Simulation summary

1. Ta6FeAl [Pm-3]: DFT (r2SCAN) magnetization M 0.00 μB per atom
2. SrCaNp2O8 [P2/c, no. 13]: DFT (r2SCAN) magnetization M 0.00 μB per atom
3. FeCoRh2 [I-4m2]: DFT (r2SCAN) magnetization M 1.71 μB per atom
4. FeCo4Zn [Cmmm]: DFT (r2SCAN) magnetization M 1.68 μB per atom
5. W2Fe3Ga2 [R3m]: DFT (r2SCAN) magnetization M 0.00 μB per atom
6. C6H12CaMnO12 [C2/c, no. 15]: r2SCAN+U+rVV10 magnetization M 0.16 μB per atom
7. Mn5Ga3 [Cmmm, no. 65]: DFT (r2SCAN) magnetization M 0.00 μB per atom
8. SrNpTaO6 [P-31c, no. 163]: DFT (r2SCAN) magnetization M 0.22 μB per atom
9. Ba2InZrO6 [Fm-3m, no. 225]: DFT (r2SCAN) magnetization M 0.10 μB per atom
10. Rb3CuPd2F9 [C2/m, no. 12]: r2SCAN+U magnetization M 0.00 μB per atom
11. Rb2KNpCl6 [P21/c, no. 14]: r2SCAN+rVV10 magnetization M 0.40 μB per atom
12. Ac3Cu2MnO9 [P-3m1, no. 164]: r2SCAN+U magnetization M 0.00 μB per atom
13. Nb2FeRu5B2 [P4/mbm, no. 127]: DFT (r2SCAN) magnetization M 0.00 μB per atom
14. BaSc2As2 [I4/mmm, no. 139]: r2SCAN+rVV10 magnetization M 0.00 μB per atom
15. KCoMoS3 [P21/m, no. 11]: DFT (r2SCAN) magnetization M 0.00 μB per atom
16. C18H34N4NiO14 [P-1, no. 2]: r2SCAN+rVV10 magnetization M 0.03 μB per atom